Computed values

When bis(cyclopentadienyl)cobalt adsorbed on TiN(111) + 1 ML O (next-layer N sites) + 1/3 ML H (on O) (0.93 nm² cell) is calculated with rev-vdW-DF2//r²SCAN+rVV10 (remark: not checked against measurements), the molecular E_ads, negative for exothermic adsorption is -0.91 eV.